Simulation summary

crystal & symmetry & case & method & result \\
\hline
TaWMo$_4$ & Cmmm, No. 65 & ε$_{biax}$ = -2% in the (010) plane & HSE06 hybrid DFT & lowest optical phonon at the zone centre (negative if imaginary) 141.9 cm⁻¹ \\
Hg$_4$CdSeTe$_4$ & R3m, No. 160 & - & HSE06 hybrid DFT & calculated band gap 0.0 eV \\